Relaxed structures from a DFT study of the etch step *Ga + *OH + HBr(g) → *Ga-Br + H2O(g) (HBr turning OH into H2O; once the site has reacted with 1 HBr) on bare β-Ga2O3(010)

They can include metastable forms, forms that only their symmetry keeps from distorting, and reference structures, such as a clean host or a free molecule. Many lattices were held, and may come from another functional. Learned potentials proposed many of the starting structures, and made any amorphous part.

A slab (1 Br, 48 Ga, 1 H and 72 O atoms), relaxed in r2SCAN+rVV10 with the first 40 atoms held:
122
Lattice="11.595 0 0 -2.9132 11.8541 0 0 0 22.5" pbc="T T F"
O 1.456 0.069 6.014
O 7.253 0.069 6.014
O 1.499 3.641 6.036
O 7.296 3.641 6.036
O 4.134 3.983 6
O 9.931 3.983 6
O -1.263 7.878 6
O 4.535 7.878 6
O 1.372 8.219 6.035
O 7.17 8.219 6.035
O 1.416 11.791 6.014
O 7.213 11.791 6.014
Ga 1.415 1.8 6.404
Ga 7.213 1.8 6.404
Ga -0.049 4.481 6.366
Ga 5.748 4.481 6.366
Ga 2.92 7.38 6.366
Ga 8.718 7.38 6.366
Ga 1.456 10.06 6.404
Ga 7.253 10.06 6.404
Ga 4.34 0.983 7.488
Ga 10.137 0.983 7.488
Ga 3.006 4.064 7.471
Ga 8.803 4.064 7.471
Ga -0.135 7.796 7.471
Ga 5.663 7.796 7.471
Ga -1.469 10.877 7.488
Ga 4.329 10.877 7.488
O 0.099 5.854 7.574
O 5.896 5.854 7.574
O 2.772 6.006 7.574
O 8.57 6.006 7.574
O 0.068 2.008 7.723
O 5.866 2.008 7.723
O 2.818 2.07 7.684
O 8.616 2.07 7.684
O 0.053 9.79 7.684
O 5.85 9.79 7.684
O 2.803 9.852 7.723
O 8.6 9.852 7.723
O 1.491 0.01 9.089
O 4.289 0.008 9.1
O 10.101 0.03 9.125
O 7.374 3.874 9.111
O 4.193 4.045 9.054
O 9.998 4.07 9.054
O -1.306 7.797 9.061
O 4.48 7.787 9.058
O 1.33 7.989 9.147
O 7.098 7.982 9.112
O 4.376 11.832 9.127
Ga 1.307 1.906 9.241
O 1.558 3.871 9.153
Ga 0.009 4.94 9.207
Ga 5.816 4.902 9.187
Ga 2.87 6.926 9.209
Ga 8.661 6.958 9.191
Ga 7.329 9.969 9.248
Ga 7.135 1.887 9.25
Ga 1.567 9.959 9.274
Ga 3.026 3.997 10.546
Ga 8.803 4.036 10.541
Ga 5.676 7.821 10.546
Ga 4.335 0.987 10.632
Ga -0.123 7.878 10.558
Ga -1.453 10.835 10.589
Ga 10.1 1.019 10.678
O 5.933 1.881 10.748
O 2.761 2.037 10.703
O 8.561 2.067 10.67
O 2.813 5.888 10.718
O 5.822 5.902 10.702
O 0.069 5.972 10.716
O 8.659 5.952 10.706
O 0.101 9.809 10.653
O 5.914 9.801 10.678
O 8.535 9.962 10.736
Ga 4.376 10.864 10.699
O 0.139 1.859 10.766
O 2.738 10.036 10.794
O 10.074 3.975 12.034
O 4.411 7.869 12.033
O 4.239 3.888 12.103
O 7.309 3.9 12.089
O -1.354 7.98 12.126
O 7.168 7.951 12.084
O 1.45 3.811 12.194
O 1.428 8.032 12.169
O -1.361 11.765 12.233
O 10.073 0.033 12.268
O 4.228 0.073 12.273
Ga 1.329 1.83 12.272
Ga 7.111 1.925 12.346
Ga 5.773 4.944 12.317
Ga -0.016 4.988 12.305
Ga 2.899 6.874 12.319
Ga 8.709 6.919 12.318
Ga 7.344 9.932 12.331
O 4.48 11.852 12.295
Ga 1.719 10.003 12.458
Ga 2.892 4.118 13.408
Ga 8.745 4.16 13.358
Ga 0.022 7.732 13.426
Ga 5.733 7.705 13.368
Ga -1.458 10.307 13.376
Ga 4.349 1.463 13.463
O 8.624 2.351 13.68
O 5.867 9.518 13.663
Ga 9.887 1.049 13.777
O 0.032 1.762 13.83
O 5.945 2.039 13.817
O 2.74 2.254 13.815
O 2.866 5.846 13.818
O 8.703 5.882 13.804
O 0.026 5.994 13.814
O 5.786 5.978 13.804
O 0.126 9.575 13.817
O 8.51 9.887 13.803
Ga 4.455 10.681 13.757
O 2.828 10.027 13.929
H 0.481 1.969 14.657
Br 5.844 11.825 15.603

A slab (1 Br, 48 Ga, 1 H and 72 O atoms), relaxed in r2SCAN+rVV10 with the first 40 atoms held:
122
Lattice="11.595 0 0 -2.9132 11.8541 0 0 0 22.5" pbc="T T F"
O 1.456 0.069 6.014
O 7.253 0.069 6.014
O 1.499 3.641 6.036
O 7.296 3.641 6.036
O 4.134 3.983 6
O 9.931 3.983 6
O -1.263 7.878 6
O 4.535 7.878 6
O 1.372 8.219 6.035
O 7.17 8.219 6.035
O 1.416 11.791 6.014
O 7.213 11.791 6.014
Ga 1.415 1.8 6.404
Ga 7.213 1.8 6.404
Ga -0.049 4.481 6.366
Ga 5.748 4.481 6.366
Ga 2.92 7.38 6.366
Ga 8.718 7.38 6.366
Ga 1.456 10.06 6.404
Ga 7.253 10.06 6.404
Ga 4.34 0.983 7.488
Ga 10.137 0.983 7.488
Ga 3.006 4.064 7.471
Ga 8.803 4.064 7.471
Ga -0.135 7.796 7.471
Ga 5.663 7.796 7.471
Ga -1.469 10.877 7.488
Ga 4.329 10.877 7.488
O 0.099 5.854 7.574
O 5.896 5.854 7.574
O 2.772 6.006 7.574
O 8.57 6.006 7.574
O 0.068 2.008 7.723
O 5.866 2.008 7.723
O 2.818 2.07 7.684
O 8.616 2.07 7.684
O 0.053 9.79 7.684
O 5.85 9.79 7.684
O 2.803 9.852 7.723
O 8.6 9.852 7.723
O 4.199 4.07 9.049
O 4.294 0.029 9.124
O 7.286 0.008 9.097
O 1.579 3.878 9.109
O 7.344 3.874 9.145
O 9.978 4.066 9.073
O -1.315 7.768 9.065
O 4.497 7.805 9.059
O 1.302 7.981 9.119
O -1.424 11.838 9.126
O 7.186 11.842 9.067
Ga 1.351 1.893 9.225
Ga 0.012 4.904 9.191
Ga 5.804 4.941 9.204
Ga 8.672 6.899 9.222
Ga 2.871 6.966 9.186
O 7.139 7.983 9.162
Ga 7.113 1.901 9.271
Ga 7.362 9.947 9.274
Ga 1.536 9.971 9.256
Ga 3.012 4.058 10.53
Ga 10.152 0.995 10.559
O 8.61 2.058 10.634
Ga 8.776 3.969 10.558
Ga -0.118 7.817 10.552
Ga 5.674 7.894 10.562
Ga 4.348 10.877 10.632
Ga 4.325 0.983 10.697
O 0.155 1.911 10.738
O 2.783 2.062 10.665
O -0.011 5.877 10.728
O 2.843 5.958 10.697
O 5.871 5.981 10.703
O 0.109 9.795 10.667
O 5.897 9.84 10.665
Ga -1.425 10.855 10.692
O 5.937 1.854 10.789
O 8.643 5.865 10.752
O 2.737 9.996 10.753
O 8.514 10.072 10.8
O 4.265 3.992 12.025
O -1.382 7.884 12.035
O 1.512 3.896 12.075
O 1.372 7.948 12.083
O 4.44 7.955 12.1
Ga 1.459 1.911 12.217
O 7.232 3.836 12.163
O 7.213 8.07 12.153
O 4.215 0.015 12.29
O 10.082 0.216 12.26
O 10.051 3.73 12.251
Ga -0.035 4.917 12.333
Ga 5.76 5.021 12.302
Ga 2.912 6.914 12.318
Ga 8.678 6.926 12.315
O 4.451 11.84 12.265
O -1.358 11.851 12.287
Ga 1.567 9.935 12.356
Ga 6.869 1.87 12.493
Ga 7.489 10.085 12.462
Ga 10.026 1.82 13.157
Ga 2.952 4.147 13.362
Ga -0.06 7.692 13.368
Ga 5.805 7.784 13.408
Ga 8.555 4.178 13.483
Ga 4.338 10.448 13.462
O 2.771 2.331 13.664
O 0.09 9.5 13.679
Ga -1.324 10.656 13.747
Ga 4.166 1.112 13.805
O 0.14 2.117 13.763
O 2.9 5.87 13.802
O 8.693 5.904 13.814
O -0.014 5.961 13.806
O 5.847 6.04 13.8
O 5.918 9.635 13.781
O 2.744 9.864 13.814
O 5.763 1.865 13.948
O 8.483 2.358 13.92
O 8.63 10.028 13.901
H 0.489 1.69 14.557
Br 2.803 0.012 15.577

A slab (2 Br, 48 Ga, 2 H and 72 O atoms), relaxed in r2SCAN+rVV10 with the first 40 atoms held:
124
Lattice="11.595 0 0 -2.9132 11.8541 0 0 0 25" pbc="T T F"
O 1.456 0.069 6.014
O 7.253 0.069 6.014
O 1.499 3.641 6.036
O 7.296 3.641 6.036
O 4.134 3.983 6
O 9.931 3.983 6
O -1.263 7.878 6.001
O 4.535 7.878 6.001
O 1.372 8.219 6.035
O 7.17 8.219 6.035
O 1.416 11.791 6.014
O 7.213 11.791 6.014
Ga 1.415 1.8 6.404
Ga 7.213 1.8 6.404
Ga -0.049 4.481 6.366
Ga 5.748 4.481 6.366
Ga 2.92 7.38 6.366
Ga 8.718 7.38 6.366
Ga 1.456 10.06 6.404
Ga 7.253 10.06 6.404
Ga 4.34 0.983 7.488
Ga 10.137 0.983 7.488
Ga 3.006 4.064 7.471
Ga 8.803 4.064 7.471
Ga -0.135 7.796 7.471
Ga 5.663 7.796 7.471
Ga -1.469 10.877 7.488
Ga 4.329 10.877 7.488
O 0.099 5.854 7.574
O 5.896 5.854 7.574
O 2.772 6.006 7.574
O 8.57 6.006 7.574
O 0.068 2.008 7.723
O 5.866 2.008 7.723
O 2.818 2.07 7.684
O 8.616 2.07 7.684
O 0.053 9.79 7.684
O 5.85 9.79 7.684
O 2.803 9.852 7.723
O 8.6 9.852 7.723
O 1.493 0.006 9.102
O 4.285 0.035 9.119
O 7.268 0.012 9.1
O 10.092 0.011 9.104
O 1.59 3.885 9.143
O 4.196 4.076 9.102
O 9.991 4.075 9.054
O -1.322 7.759 9.058
O 4.491 7.771 9.052
O 1.298 7.965 9.098
Ga 1.329 1.916 9.21
O 7.361 3.889 9.152
Ga 0.026 4.906 9.193
Ga 5.813 4.948 9.226
Ga 2.86 6.944 9.181
Ga 8.661 6.902 9.219
O 7.127 7.97 9.151
Ga 1.537 9.968 9.224
Ga 7.103 1.917 9.265
Ga 7.357 9.958 9.28
Ga -0.132 7.798 10.536
Ga 5.673 7.88 10.541
Ga 10.068 0.994 10.638
Ga 8.847 3.992 10.563
Ga 3.042 4.051 10.631
O 0.11 9.768 10.616
O 5.91 9.802 10.607
Ga -1.415 10.838 10.631
Ga 4.364 10.814 10.6
Ga 4.285 1.043 10.664
O 0.061 1.961 10.66
O 2.732 2.103 10.714
O 8.544 2.075 10.682
O 0.074 5.883 10.73
O 8.61 5.885 10.746
O 2.857 5.952 10.711
O 2.767 9.912 10.698
O 5.884 1.934 10.753
O 5.848 5.954 10.768
O 8.552 10.017 10.781
O -1.367 7.872 12.038
O 1.589 0.035 12.147
Ga 1.23 1.908 12.141
O 10.082 3.895 12.122
O 1.381 7.999 12.068
O 4.463 8.047 12.072
O 1.298 11.811 12.129
O 4.198 4.005 12.232
Ga 2.947 7.006 12.247
O 7.284 8.101 12.245
Ga 1.524 9.92 12.198
O 4.492 11.832 12.173
O 10.083 0.105 12.295
O 7.241 3.789 12.287
O 1.579 3.86 12.305
Ga 8.708 6.878 12.348
Ga 6.926 1.864 12.376
Ga 0.011 4.955 12.364
Ga 5.779 4.977 12.389
Ga 7.655 10.044 12.511
Ga -0.05 7.76 13.38
Ga 5.795 7.803 13.403
Ga 10.276 1.483 13.522
Ga 8.731 4.103 13.463
Ga 2.947 4.408 13.605
O 0.132 9.581 13.641
Ga 4.457 10.66 13.591
Ga -1.182 10.897 13.733
O 0.375 1.88 13.8
O 8.673 5.842 13.83
O 0 6.029 13.821
O 5.798 6.074 13.829
O 2.865 6.174 13.815
O 2.676 10.397 13.84
Ga 4.737 0.291 13.877
O 5.914 1.629 13.912
O 5.907 9.614 13.858
O 8.742 2.316 13.961
O 8.774 10.208 13.962
O 3.014 0.16 14.709
H 2.707 1.041 15.011
Br 3.063 3.23 15.569
Br 7.967 0.123 15.818
H 5.609 10.768 16.356

A slab (2 Br, 48 Ga, 2 H and 72 O atoms), relaxed in r2SCAN+rVV10 with the first 40 atoms held:
124
Lattice="11.595 0 0 -2.9132 11.8541 0 0 0 25" pbc="T T F"
O 1.456 0.069 6.014
O 7.253 0.069 6.014
O 1.499 3.641 6.036
O 7.296 3.641 6.036
O 4.134 3.983 6
O 9.931 3.983 6
O -1.263 7.878 6.001
O 4.535 7.878 6.001
O 1.372 8.219 6.035
O 7.17 8.219 6.035
O 1.416 11.791 6.014
O 7.213 11.791 6.014
Ga 1.415 1.8 6.404
Ga 7.213 1.8 6.404
Ga -0.049 4.481 6.366
Ga 5.748 4.481 6.366
Ga 2.92 7.38 6.366
Ga 8.718 7.38 6.366
Ga 1.456 10.06 6.404
Ga 7.253 10.06 6.404
Ga 4.34 0.983 7.488
Ga 10.137 0.983 7.488
Ga 3.006 4.064 7.471
Ga 8.803 4.064 7.471
Ga -0.135 7.796 7.471
Ga 5.663 7.796 7.471
Ga -1.469 10.877 7.488
Ga 4.329 10.877 7.488
O 0.099 5.854 7.574
O 5.896 5.854 7.574
O 2.772 6.006 7.574
O 8.57 6.006 7.574
O 0.068 2.008 7.723
O 5.866 2.008 7.723
O 2.818 2.07 7.684
O 8.616 2.07 7.684
O 0.053 9.79 7.684
O 5.85 9.79 7.684
O 2.803 9.852 7.723
O 8.6 9.852 7.723
O 1.49 0.002 9.103
O 4.285 0.038 9.127
O 7.274 0.031 9.064
O 10.093 0.005 9.101
O 1.593 3.889 9.148
O 4.193 4.094 9.111
O 9.979 4.068 9.059
O -1.32 7.756 9.057
O 4.5 7.767 9.075
O 1.292 7.958 9.088
Ga 1.34 1.914 9.214
O 7.345 3.896 9.165
Ga 0.017 4.894 9.19
Ga 5.804 4.974 9.239
Ga 2.86 6.948 9.186
Ga 8.664 6.901 9.216
O 7.13 7.967 9.151
Ga 1.52 9.968 9.214
Ga 7.09 1.931 9.265
Ga 7.361 9.954 9.278
Ga -0.129 7.78 10.534
Ga 4.337 10.816 10.523
Ga 10.077 0.985 10.636
Ga 8.831 3.981 10.575
Ga 3.038 4.06 10.643
Ga 5.695 7.894 10.564
O 0.096 9.759 10.611
O 5.889 9.796 10.587
Ga -1.424 10.837 10.636
Ga 4.292 1.032 10.697
O 0.065 1.959 10.659
O 2.738 2.101 10.716
O 8.542 2.05 10.69
O 0.079 5.868 10.727
O 8.599 5.877 10.734
O 2.892 5.984 10.737
O 2.758 9.879 10.671
O 5.905 1.897 10.76
O 5.822 5.981 10.798
O 8.547 10.006 10.785
O -1.372 7.849 12.033
O 1.59 0.034 12.149
Ga 1.232 1.906 12.145
O 10.077 3.891 12.122
O 1.363 7.981 12.052
O 4.481 11.717 12.148
O 7.259 3.778 12.247
O 4.196 4.006 12.231
O 7.284 8.078 12.225
O 4.443 8.203 12.215
Ga 1.478 9.907 12.176
O 1.307 11.788 12.152
O 10.089 0.08 12.281
O 1.585 3.86 12.302
Ga 8.715 6.846 12.339
Ga 2.953 7.04 12.274
Ga 6.989 1.799 12.377
Ga 0.01 4.943 12.364
Ga 5.789 4.939 12.391
Ga 7.679 10.042 12.532
Ga 4.41 10.229 13.255
Ga -0.062 7.743 13.383
Ga 10.267 1.44 13.523
Ga 8.72 4.063 13.459
Ga 5.885 7.771 13.473
Ga 2.953 4.407 13.611
O 0.122 9.555 13.642
Ga -1.154 10.903 13.744
O 5.872 1.667 13.823
O 0.354 1.888 13.792
O 8.652 5.81 13.822
O -0.004 6.013 13.822
O 5.785 6.041 13.831
O 2.875 6.177 13.821
O 2.679 10.273 13.775
Ga 4.84 0.217 13.912
O 8.703 2.248 13.9
O 5.976 9.598 13.905
O 8.807 10.196 13.962
O 3.064 0.121 14.705
H 2.785 1.005 15.017
Br 3.051 3.223 15.566
Br 6.02 0.286 16.588
H 2.643 10.955 17.233

A slab (2 Br, 48 Ga, 2 H and 72 O atoms), relaxed in r2SCAN+rVV10 with the first 40 atoms held:
124
Lattice="11.595 0 0 -2.9132 11.8541 0 0 0 25" pbc="T T F"
O 1.456 0.069 6.014
O 7.253 0.069 6.014
O 1.499 3.641 6.036
O 7.296 3.641 6.036
O 4.134 3.983 6
O 9.931 3.983 6
O -1.263 7.878 6.001
O 4.535 7.878 6.001
O 1.372 8.219 6.035
O 7.17 8.219 6.035
O 1.416 11.791 6.014
O 7.213 11.791 6.014
Ga 1.415 1.8 6.404
Ga 7.213 1.8 6.404
Ga -0.049 4.481 6.366
Ga 5.748 4.481 6.366
Ga 2.92 7.38 6.366
Ga 8.718 7.38 6.366
Ga 1.456 10.06 6.404
Ga 7.253 10.06 6.404
Ga 4.34 0.983 7.488
Ga 10.137 0.983 7.488
Ga 3.006 4.064 7.471
Ga 8.803 4.064 7.471
Ga -0.135 7.796 7.471
Ga 5.663 7.796 7.471
Ga -1.469 10.877 7.488
Ga 4.329 10.877 7.488
O 0.099 5.854 7.574
O 5.896 5.854 7.574
O 2.772 6.006 7.574
O 8.57 6.006 7.574
O 0.068 2.008 7.723
O 5.866 2.008 7.723
O 2.818 2.07 7.684
O 8.616 2.07 7.684
O 0.053 9.79 7.684
O 5.85 9.79 7.684
O 2.803 9.852 7.723
O 8.6 9.852 7.723
O 7.291 0.032 9.052
O 10.085 0.005 9.096
O 4.178 4.077 9.102
O 9.977 4.056 9.068
O -1.307 7.773 9.057
O 4.506 7.789 9.084
O 1.303 7.98 9.103
O 7.125 7.962 9.113
O -1.432 11.85 9.108
O 4.285 0.06 9.163
Ga 1.348 1.905 9.213
O 1.587 3.878 9.157
O 7.349 3.881 9.155
Ga 0.012 4.894 9.195
Ga 5.796 4.943 9.22
Ga 8.676 6.915 9.204
Ga 2.87 6.959 9.186
Ga 7.344 9.949 9.242
Ga 1.515 9.99 9.227
Ga 7.085 1.926 9.253
Ga -0.11 7.801 10.542
Ga 4.338 10.824 10.51
Ga 10.096 0.977 10.631
Ga 8.818 3.994 10.588
Ga 3.025 4.058 10.642
Ga 5.737 7.856 10.563
O 0.096 9.802 10.641
O 5.905 9.798 10.617
Ga -1.458 10.834 10.646
O 0.083 1.94 10.671
O 8.549 2.034 10.712
O 2.74 2.065 10.739
O 0.09 5.884 10.72
O 8.627 5.893 10.715
O 2.879 5.99 10.73
O 2.729 9.951 10.7
O 8.521 9.982 10.733
Ga 4.309 1.006 10.787
O 5.926 1.87 10.759
O 5.806 5.941 10.764
O -1.356 7.874 12.019
Ga 1.276 1.888 12.141
O 10.099 3.896 12.125
O 1.344 8.03 12.078
O 7.181 7.969 12.077
O 4.523 11.675 12.142
O 7.324 3.817 12.175
O 4.204 3.986 12.193
O 4.432 8.177 12.197
Ga 1.442 9.971 12.236
O -1.386 11.831 12.209
O 10.124 0.094 12.289
Ga 7.109 1.802 12.31
O 1.592 3.86 12.273
Ga 8.719 6.891 12.307
Ga 2.917 7.051 12.266
O 4.184 0.016 12.351
Ga 5.801 4.901 12.35
Ga 0.03 4.957 12.356
Ga 7.504 9.97 12.396
Ga 4.423 10.082 13.128
Ga -0.076 7.764 13.405
Ga 10.251 1.508 13.473
Ga 8.734 4.128 13.456
Ga 5.893 7.691 13.464
Ga 2.98 4.404 13.594
O 0.085 9.592 13.719
O 8.684 9.744 13.747
O 2.738 10.2 13.711
Ga -1.408 10.674 13.708
O 6.058 1.714 13.778
O 0.352 1.924 13.789
O 8.643 5.873 13.801
O -0.013 6.027 13.814
O 5.774 5.969 13.817
O 2.868 6.17 13.8
O 5.992 9.527 13.831
O 8.731 2.322 13.907
Ga 5.147 0.213 14.01
H 1.094 0.959 14.753
O 1.477 0.091 15.139
Br 3.09 3.065 15.404
H 2.343 0.247 15.588
Br 1.505 11.739 16.202

A slab (2 Br, 48 Ga, 2 H and 72 O atoms), relaxed in r2SCAN+rVV10 with the first 40 atoms held:
124
Lattice="11.595 0 0 -2.9132 11.8541 0 0 0 25" pbc="T T F"
O 1.456 0.069 6.014
O 7.253 0.069 6.014
O 1.499 3.641 6.036
O 7.296 3.641 6.036
O 4.134 3.983 6
O 9.931 3.983 6
O -1.263 7.878 6.001
O 4.535 7.878 6.001
O 1.372 8.219 6.035
O 7.17 8.219 6.035
O 1.416 11.791 6.014
O 7.213 11.791 6.014
Ga 1.415 1.8 6.404
Ga 7.213 1.8 6.404
Ga -0.049 4.481 6.366
Ga 5.748 4.481 6.366
Ga 2.92 7.38 6.366
Ga 8.718 7.38 6.366
Ga 1.456 10.06 6.404
Ga 7.253 10.06 6.404
Ga 4.34 0.983 7.488
Ga 10.137 0.983 7.488
Ga 3.006 4.064 7.471
Ga 8.803 4.064 7.471
Ga -0.135 7.796 7.471
Ga 5.663 7.796 7.471
Ga -1.469 10.877 7.488
Ga 4.329 10.877 7.488
O 0.099 5.854 7.574
O 5.896 5.854 7.574
O 2.772 6.006 7.574
O 8.57 6.006 7.574
O 0.068 2.008 7.723
O 5.866 2.008 7.723
O 2.818 2.07 7.684
O 8.616 2.07 7.684
O 0.053 9.79 7.684
O 5.85 9.79 7.684
O 2.803 9.852 7.723
O 8.6 9.852 7.723
O 1.475 0.005 9.1
O 4.283 0.033 9.119
O 7.289 0.023 9.069
O 1.595 3.896 9.139
O 4.192 4.093 9.116
O 9.978 4.063 9.051
O -1.306 7.753 9.088
O 4.499 7.782 9.085
O 1.291 7.958 9.089
O 7.178 11.847 9.092
Ga 1.348 1.922 9.205
O 7.339 3.89 9.161
Ga 0.015 4.897 9.185
Ga 5.803 4.971 9.24
Ga 8.678 6.904 9.217
Ga 2.853 6.952 9.194
O 7.126 7.966 9.154
Ga 1.513 9.953 9.213
Ga 7.086 1.927 9.27
Ga 7.363 9.944 9.254
Ga 4.329 10.82 10.534
Ga 10.081 1.008 10.6
O 0.058 1.985 10.636
Ga 8.833 3.974 10.565
Ga 3.033 4.073 10.649
Ga -0.13 7.772 10.622
Ga 5.693 7.877 10.57
O 0.077 9.761 10.586
Ga -1.434 10.827 10.622
Ga 4.286 1.036 10.679
O 8.541 2.049 10.674
O 2.733 2.106 10.704
O 0.055 5.859 10.719
O 8.576 5.862 10.724
O 2.887 5.993 10.75
O 5.917 9.803 10.652
O 2.754 9.884 10.673
O 5.914 1.869 10.774
O 5.803 5.972 10.805
O 8.538 9.986 10.769
O 1.531 0.062 12.116
Ga 1.218 1.946 12.125
O 10.08 3.864 12.118
O -1.413 7.834 12.091
O 1.303 7.985 12.062
O 1.273 11.784 12.124
O 10.084 0.092 12.238
O 7.236 3.757 12.244
O 4.182 3.979 12.24
O 7.245 8.049 12.207
O 4.399 8.225 12.247
Ga 1.428 9.88 12.162
O 4.475 11.693 12.168
O 1.577 3.866 12.295
Ga 8.684 6.815 12.335
Ga 2.864 7.06 12.298
Ga 6.993 1.779 12.407
Ga 5.768 4.919 12.397
Ga -0.007 4.968 12.363
Ga 7.465 10.036 12.368
Ga 4.357 10.172 13.239
Ga 8.703 4.038 13.442
Ga 10.257 1.456 13.482
Ga 5.843 7.739 13.471
O 0.064 9.64 13.512
Ga 2.932 4.422 13.617
Ga -0.327 7.777 13.665
Ga -1.09 11.025 13.701
O 0.354 1.838 13.783
O 8.68 5.772 13.809
O 0.131 6.019 13.787
O 5.855 6.015 13.838
O 3.013 6.187 13.829
O 5.988 9.602 13.844
O 2.647 10.282 13.8
Ga 4.829 0.216 13.852
O 5.884 1.635 13.867
O 8.674 2.213 13.852
O 8.735 10.353 13.863
H 8.772 9.617 14.522
O 3.085 0.202 14.706
H 2.836 1.1 15.02
Br 2.961 3.253 15.585
Br -1.627 8.121 15.673

A slab (2 Br, 48 Ga, 2 H and 72 O atoms), relaxed in r2SCAN+rVV10 with the first 40 atoms held:
124
Lattice="11.595 0 0 -2.9132 11.8541 0 0 0 25" pbc="T T F"
O 1.456 0.069 6.014
O 7.253 0.069 6.014
O 1.499 3.641 6.036
O 7.296 3.641 6.036
O 4.134 3.983 6
O 9.931 3.983 6
O -1.263 7.878 6.001
O 4.535 7.878 6.001
O 1.372 8.219 6.035
O 7.17 8.219 6.035
O 1.416 11.791 6.014
O 7.213 11.791 6.014
Ga 1.415 1.8 6.404
Ga 7.213 1.8 6.404
Ga -0.049 4.481 6.366
Ga 5.748 4.481 6.366
Ga 2.92 7.38 6.366
Ga 8.718 7.38 6.366
Ga 1.456 10.06 6.404
Ga 7.253 10.06 6.404
Ga 4.34 0.983 7.488
Ga 10.137 0.983 7.488
Ga 3.006 4.064 7.471
Ga 8.803 4.064 7.471
Ga -0.135 7.796 7.471
Ga 5.663 7.796 7.471
Ga -1.469 10.877 7.488
Ga 4.329 10.877 7.488
O 0.099 5.854 7.574
O 5.896 5.854 7.574
O 2.772 6.006 7.574
O 8.57 6.006 7.574
O 0.068 2.008 7.723
O 5.866 2.008 7.723
O 2.818 2.07 7.684
O 8.616 2.07 7.684
O 0.053 9.79 7.684
O 5.85 9.79 7.684
O 2.803 9.852 7.723
O 8.6 9.852 7.723
O 1.489 0.002 9.103
O 4.284 0.038 9.126
O 7.273 0.029 9.067
O 10.093 0.005 9.101
O 1.592 3.889 9.148
O 4.193 4.093 9.111
O 9.98 4.068 9.059
O -1.32 7.755 9.057
O 4.5 7.767 9.075
O 1.292 7.958 9.089
Ga 1.338 1.914 9.214
O 7.346 3.895 9.164
Ga 0.017 4.895 9.19
Ga 5.805 4.973 9.239
Ga 2.861 6.948 9.186
Ga 8.664 6.901 9.216
O 7.13 7.967 9.152
Ga 1.52 9.968 9.214
Ga 7.09 1.929 9.264
Ga 7.361 9.954 9.278
Ga -0.13 7.78 10.534
Ga 4.338 10.814 10.528
Ga 10.074 0.985 10.635
Ga 8.831 3.981 10.573
Ga 3.038 4.06 10.642
Ga 5.694 7.894 10.566
O 0.096 9.76 10.611
O 5.891 9.797 10.588
Ga -1.424 10.838 10.636
Ga 4.291 1.033 10.693
O 0.063 1.959 10.658
O 2.737 2.102 10.716
O 8.541 2.051 10.691
O 0.079 5.869 10.728
O 8.598 5.877 10.735
O 2.891 5.982 10.736
O 2.757 9.882 10.672
O 5.903 1.9 10.758
O 5.823 5.98 10.798
O 8.548 10.005 10.784
O -1.375 7.849 12.031
O 1.587 0.035 12.149
Ga 1.23 1.907 12.145
O 10.077 3.891 12.122
O 1.362 7.982 12.053
O 1.304 11.79 12.148
O 7.257 3.779 12.249
O 4.194 4.006 12.231
O 7.282 8.08 12.23
O 4.443 8.196 12.209
Ga 1.477 9.907 12.176
O 4.479 11.723 12.151
O 10.088 0.08 12.281
O 1.583 3.861 12.302
Ga 8.712 6.847 12.34
Ga 2.952 7.039 12.273
Ga 6.986 1.803 12.375
Ga 0.008 4.944 12.365
Ga 5.788 4.941 12.392
Ga 7.679 10.042 12.531
Ga 4.407 10.25 13.273
Ga -0.064 7.746 13.382
Ga 10.266 1.441 13.521
Ga 8.72 4.065 13.458
Ga 5.876 7.773 13.472
Ga 2.951 4.408 13.611
O 0.117 9.559 13.638
Ga -1.16 10.905 13.745
O 5.869 1.667 13.822
O 0.353 1.888 13.792
O 8.651 5.811 13.823
O -0.007 6.016 13.822
O 5.786 6.042 13.832
O 2.875 6.177 13.82
O 2.672 10.281 13.776
Ga 4.826 0.224 13.908
O 8.703 2.249 13.901
O 5.969 9.6 13.906
O 8.801 10.2 13.966
O 3.056 0.125 14.705
H 2.776 1.011 15.015
Br 3.053 3.223 15.566
Br 6.096 0.369 16.552
H 2.776 11.119 17.36
